Calculated properties

We ran HSE06 on a nearest-neighbor H_i–P_C pair in 4H-carborundum (quasi-cubic (k) C site, total magnetic moment 0 μB for q = +2 and 1 μB for q = +1, metastable configuration for q = +1) (remark: one charge is never the lowest (negative U); it has rearranged away from the named sites; the pair isn't bound at some charges) and found that its (2+/+) double donor level above the valence band is 2.69 eV and its (2+/+) double donor level below the conduction band is 0.45 eV. When the C_Mg defect in rutile magnesium difluoride is calculated with HSE06 (remark: the host's gap may be too narrow), the (−/2−) double acceptor level above the valence band is 7.15 eV and the (−/2−) double acceptor level below the conduction band is 2.32 eV. We ran G₀W₀@r2SCAN + r2SCAN relaxation energies on the Ni_i defect in ZnMgO2 (space group #26) (atomically ordered alloy) (remark: a lower state may be missing; less sure for a partly filled d or f shell; the host's gap may be too narrow; not converged with the cell's size; not checked against measurements) and found that its (+/0) donor level above the valence band is 3.82 eV. When a nearest-neighbor Li_i–Ti_Hf pair in monoclinic hafnium dioxide (space group #14) (spin-polarized, total moment 1 μB at charge state 0 and 2 μB at charge state -1) is calculated with HSE06, the acceptor ionization energy (0/−) is 4.90 eV and the (0/−) acceptor level below the conduction band is 0.82 eV. When the Zr_Nb defect in B-niobia (space group #15) is calculated with HSE06 (remark: less sure for a partly filled d or f shell; the host's gap is unsure), the (+/−) transition level above the valence band is 1.09 eV and the (+/−) transition level below the conduction band is 2.99 eV. When the Ba_La defect in hexagonal lanthanum(III) oxide is calculated with DD-RSH-CAM (remark: r2SCAN misplaces the host's 4f levels; the carriers may be the host's own; a charge may not be stable; the host's gap may be too wide; this method missed its lab check), the (2+/+) double donor level above the valence band is 1.33 eV and the (2+/+) double donor level below the conduction band is 4.91 eV. We ran DD-r2SCAN on Si on Ga's site next to a vacancy of Ga in zinc-blende GaAs (space group F-43m) (in its lowest form at each charge) (remark: the spin is unsure) and found that its acceptor ionization energy (0/−) is 0.31 eV, its pressure dependence of the (0/-1) level above EV, d(ET − EV)/dP is -9 meV/GPa and its ∂(E_CBM − ε(0/-1))/∂P is 123 meV/GPa. We ran DD-r2SCAN on a nearest-neighbor V_Si–P_Si pair in α-quartz silicon dioxide (space group #154) (overall spin moment 1 μB when the defect charge is 0, 0 μB when it is -1, metastable arrangement when it is 0) and found that its acceptor ionization energy (0/−) is 3.64 eV and its (0/−) acceptor level below the conduction band is 6.94 eV. When a vacancy of Sn beside an adatom of H in free-standing monolayer 1T-SnS2 is calculated with r2SCAN+rVV10 (remark: such values missed their lab check), the (−/2−) double acceptor level above the valence band is 2.65 eV, the (−/2−) double acceptor level below the conduction band is -0.70 eV and the (-1/-2) transition level referenced to vacuum is -4.46 eV. We ran HISS on Cr on Ti's site in anatase TiO2 (space group I41/amd) (net spin 2 μB at charge +2 and 1 μB at charge +1) (remark: the same atoms are lower as another defect; the spin is unsure; the host itself traps this carrier about as well; this method missed its lab check) and found that its (2+/+) double donor level above the valence band is 1.28 eV and its (2+/+) double donor level below the conduction band is 3.19 eV. When the Sr_Zr defect in hafnium zirconate (HfZrO4) (space group #4) (atomically ordered alloy) is calculated with r2SCAN with HSE06 band edges (remark: the carriers may be the host's own; a charge may not be stable; the host's gap may be too narrow; the carriers probably lie mostly on the host's atoms), the (2+/0) transition level above the valence band is 0.61 eV and the (2+/0) transition level below the conduction band is 5.09 eV. We ran G₀W₀@r2SCAN + r2SCAN relaxation energies on a substitutional bismuth impurity at the aluminum site in ordered Ga₀.₈₇₅Al₀.₁₂₅As (space group #216) (chemically ordered alloy) (remark: spin-orbit coupling matters here, and is left out; not converged with the cell's size; not checked against measurements) and found that its (2+/+) double donor level above the valence band is 0.41 eV and its (+/0) donor level above the valence band is 0.92 eV.